Simulation summary

θ-Al2O3 (C2/m), F on O's site next to Mg on Al's site, charge -1, spin 1/2, on the O site with 3 Al at a mean 1.83 Å and the Al site with 6 O at a mean 1.93 Å, about C1 symmetry, nucleus: Al with 6 O at 1.78 to 2.04 Å, 3.23 Å from the atom with the most spin by PBEsol on HSE06 geometries (remark: this charge is never the stable one; the isotropic part lacks core polarization) -> ²⁷Al isotropic hyperfine coupling constant 84.1 MHz, axial part b of the aluminum-27 hyperfine interaction (A∥ = A_iso + 2b) 2.10 MHz
wurtzite AlN (P63mc), Ga on Al's site next to Ti on Al's site, charge 0, spin 1/2, about C1 symmetry, nucleus: Al with 4 N at 1.88 to 1.90 Å, 3.03 Å from the atom with the most spin by PBEsol on HSE06 geometries (remark: the isotropic part lacks core polarization) -> ²⁷Al isotropic hyperfine coupling constant 26.5 MHz, axial part b of the aluminum-27 hyperfine interaction (A∥ = A_iso + 2b) 0.70 MHz